DFT (r2SCAN) predicts that Li5GaS4 (P21/m) has a bulk elastic modulus of 36 GPa.
r²SCAN+rVV10 predicts that V(CN2)F (Cmcm) has a stiffness coefficient c11 of 266 GPa, a stiffness coefficient c12 of 27.2 GPa, a stiffness coefficient c13 of 35.3 GPa, a stiffness coefficient c22 of 65.4 GPa, a stiffness coefficient c23 of 16.0 GPa and a stiffness coefficient c33 of 52.3 GPa.